Computed values

Crystal, System, Functional, Remark, Nuclear quadrupole coupling constant C_Q of ¹⁷O [MHz]
"InGaZnO4 (amorphous, low density, 5.24 g/cm³)", "O atom (bonded to 3 In and 1 Zn at 2.10 to 2.19 Å), defect-free, quenched sample 2", LAK on r2SCAN geometries, such values missed their lab check; a learned potential made the glass, 2.06